DFT results

When monoclinic CaNiF5 in #14 is calculated with r²SCAN+U shifted to the HSE06 gap, the refractive index at 589 nm for light polarized along c is 1.51, the refractive index at 589 nm normal to the bc plane is 1.62 and the refractive index n along [010] at λ = 589 nm is 1.63.

We ran r²SCAN+U shifted to the HSE06 gap on NiSnF4 in P-1 and found that its principal index of refraction at λ = 589 nm with vibration direction 39° from c is 1.78, its real part of the refractive index at 589 nm with the electric field 20° off the a axis is 1.81 and its index of refraction at 589 nm along a principal axis tilted 9° from b is 1.89.

When LaAlS3 in Pna21 is calculated with r²SCAN shifted to the HSE06 gap, the refractive index n along [100] at λ = 589 nm is 2.49, the refractive index n along [010] at λ = 589 nm is 2.44 and the refractive index at 589 nm for light polarized along c is 2.45.

We ran r²SCAN+rVV10 shifted to the HSE06 gap on La3MgGaSe7 in P63 and found that its n(E ⊥ c) at 589 nm is 2.86 and its refractive index at 589 nm for light polarized along c is 2.85.

When monoclinic CsEuTaS4 in #11 is calculated with r²SCAN+rVV10 shifted to the HSE06 gap, the refractive index at 589 nm normal to the ab plane is 2.23, the refractive index n along [010] at λ = 589 nm is 2.43 and the refractive index n along [100] at λ = 589 nm is 2.55.

When monoclinic V5Se4S4 in #12 is calculated with r²SCAN shifted to the HSE06 gap, the principal index of refraction at λ = 589 nm with vibration direction 27° from c is 2.49, the real part of the refractive index at 589 nm with the electric field 16° off the a axis is 3.25 and the refractive index n along [010] at λ = 589 nm is 3.83.

We ran r²SCAN shifted to the HSE06 gap on orthorhombic KYHg2F8 in #47 and found that its refractive index n along [100] at λ = 589 nm is 1.62, its refractive index n along [010] at λ = 589 nm is 1.63 and its refractive index at 589 nm for light polarized along c is 1.64.

We ran r²SCAN shifted to the HSE06 gap on monoclinic Rb3Tb2DyO6 in #12 and found that its refractive index at 589 nm normal to the ab plane is 1.82, its refractive index n along [100] at λ = 589 nm is 1.89 and its refractive index n along [010] at λ = 589 nm is 1.89.

When rhombohedral K3Bi3ZrS8 in #166 is calculated with r²SCAN+rVV10 shifted to the HSE06 gap, the n(E ⊥ c) at 589 nm is 3.17 and the refractive index at 589 nm for light polarized along c is 2.55.

We ran r²SCAN+rVV10 shifted to the HSE06 gap on Ba3Ga2As4 in C2/c and found that its real part of the refractive index at 589 nm with the electric field 43° off the a axis is 3.84, its principal index of refraction at λ = 589 nm with vibration direction 39° from c is 4.01 and its refractive index n along [010] at λ = 589 nm is 4.21.

We ran r²SCAN+U shifted to the HSE06 gap on monoclinic Zn3Al4Cr2O12 in #12 and found that its refractive index n along [010] at λ = 589 nm is 1.85, its principal index of refraction at λ = 589 nm with vibration direction 29° from c is 1.86 and its real part of the refractive index at 589 nm with the electric field 54° off the a axis is 1.90.

We ran r²SCAN+rVV10 shifted to the HSE06 gap on monoclinic Rb2Mg2S3 in #12 and found that its refractive index n along [010] at λ = 589 nm is 1.94, its principal index of refraction at λ = 589 nm with vibration direction 49° from c is 1.94 and its real part of the refractive index at 589 nm with the electric field 15° off the a axis is 1.95.

When rhombohedral KTl2TbBr6 in #146 is calculated with r²SCAN+rVV10 shifted to the HSE06 gap, the n(E ⊥ c) at 589 nm is 1.96 and the refractive index at 589 nm for light polarized along c is 1.92.

When orthorhombic C2H3Cl3GaN in #62 is calculated with r²SCAN+rVV10 shifted to the HSE06 gap, the refractive index n along [100] at λ = 589 nm is 1.67, the refractive index n along [010] at λ = 589 nm is 1.62 and the refractive index at 589 nm for light polarized along c is 1.64.

We ran r²SCAN shifted to the HSE06 gap on LaNdN2 in R-3m and found that its n(E ⊥ c) at 589 nm is 2.65 and its refractive index at 589 nm for light polarized along c is 2.66.

When rhombohedral HfZnPN in #166 is calculated with r²SCAN shifted to the HSE06 gap, the n(E ⊥ c) at 589 nm is 3.81 and the refractive index at 589 nm for light polarized along c is 3.98.

We ran r²SCAN+rVV10 shifted to the HSE06 gap on tetragonal Tl2PbBr2F2 in #139 and found that its n(E ⊥ c) at 589 nm is 2.15 and its refractive index at 589 nm for light polarized along c is 2.39.

We ran r²SCAN+rVV10 shifted to the HSE06 gap on monoclinic C10H8N2O4 in #15 and found that its principal index of refraction at λ = 589 nm with vibration direction 29° from c is 1.62, its real part of the refractive index at 589 nm with the electric field 47° off the a axis is 1.93 and its refractive index n along [010] at λ = 589 nm is 2.07.

We ran r²SCAN shifted to the HSE06 gap on triclinic BaSrGdSbO6 in #2 and found that its real part of the refractive index at 589 nm with the electric field 32° off the a axis is 1.95, its refractive index at 589 nm nearly normal to the ab plane is 1.95 and its index of refraction at 589 nm along a principal axis tilted 33° from b is 1.97.

We ran r²SCAN shifted to the HSE06 gap on monoclinic Li2TiS3 in #12 and found that its refractive index at 589 nm normal to the ab plane is 3.54, its refractive index n along [100] at λ = 589 nm is 4.80 and its refractive index n along [010] at λ = 589 nm is 4.84.

When orthorhombic NaSc2F7 in #65 is calculated with r²SCAN shifted to the HSE06 gap, the refractive index n along [100] at λ = 589 nm is 1.47, the refractive index n along [010] at λ = 589 nm is 1.48 and the refractive index at 589 nm for light polarized along c is 1.46.

When trigonal K3YPu2O9 in #164 is calculated with r²SCAN shifted to the HSE06 gap, the n(E ⊥ c) at 589 nm is 2.26 and the refractive index at 589 nm for light polarized along c is 2.29.

We ran r²SCAN shifted to the HSE06 gap with spin–orbit coupling on Pb3(AsO4)2 in R-3m and found that its n(E ⊥ c) at 589 nm is 2.24 and its refractive index at 589 nm for light polarized along c is 2.29. Experimentally, Pb3(AsO4)2 (P21/c) has a refractive index of 2.14 (at 589 nm).

We ran r²SCAN shifted to the HSE06 gap on monoclinic Pb2RhF7 in #14 and found that its refractive index n along [010] at λ = 589 nm is 1.82, its principal index of refraction at λ = 589 nm with vibration direction 28° from c is 1.83 and its real part of the refractive index at 589 nm with the electric field 29° off the a axis is 1.84.